Computed values

SrLaSi2 (Pmc21) by r2SCAN → density of states within about 0.2 eV of the Fermi level 0.772 states/eV per atom
tetragonal scandium tantalate (I-4m2) by r2SCAN → hole mass (harmonic mean over directions) 1.848 m_e